Calculated properties

Formula & Space group & System & Functional & Calculated largest gap near EF [eV] & Calculated HOMO-LUMO energy gap ΔEHL [eV] & lab value \\
\hline
2H-moly disulfide & - & - & HSE06+D3(BJ) & 1.473 & 1.473 & - \\
Zn2SiO4 & I-42d & C substituting for Si, 1 in 8 & DFT (LDA) & 2.718 & 2.718 & undoped Zn2SiO4 (willemite, R-3): band gap = 5.4 eV \\